Computed values

- B2PAs in P-4m2, -0.75% biaxial strain in the (100) plane: PBEsol min. optical phonon freq. at Γ (imag. as negative) 244.9 1/cm